Q: What does DFT-PBEsol give for ScAgPdIn in F-43m, #216?
A: The incompressibility is 118 GPa.